CaLa3Pt2 (Pmc21, #26), neutral lanthanum antisite on the calcium site (La_Ca), calculated in a cell of 24 atoms by rMS-RPBEl -> density of electronic states g(E) within roughly 0.4 eV on either side of the Fermi level 0.950 states/eV per atom
Sc8RuCu2 (P-1), neutral Sc vacancy (next to 1 Cu and 1 Ru), 33-atom cell by DFT-PBEsol (remark: doubtful: a label or description may not fit the structure that was computed) -> density of electronic states g(E) within roughly 0.4 eV on either side of the Fermi level 0.938 states/eV per atom